BEEF-vdW on rescaled rev-vdW-DF2 geometries predicts that a chemisorbed atomic N layer on the Rh(100) surface (10.4 N atoms/nm²) (remark: the same calculation in rev-vdW-DF2 missed its lab check on pure metals; metastable, as a structure with two adatoms bonded lies lower) has an E_ads per N atom vs. gas-phase NH3 − (3/2) H2, negative when exothermic of 1.02 eV. r2SCAN+rVV10 on rescaled rev-vdW-DF2 geometries predicts that a layer of atomic N on the Cu(100) surface (10.2 N atoms/nm²) (remark: the same calculation in rev-vdW-DF2 missed its lab check on pure metals; metastable, as a structure with two adatoms bonded lies lower) has an E_ads per N atom vs. gas-phase NH3 − (3/2) H2, negative when exothermic of 2.03 eV. rev-vdW-DF2 predicts that a layer of N atoms adsorbed on the (10-12) surface of TaSi2 terminated by Si (4.9 N atoms/nm²) (remark: this method missed its lab check on pure metals) has an E_ads per N atom vs. gas-phase NH3 − (3/2) H2, negative when exothermic of -0.31 eV.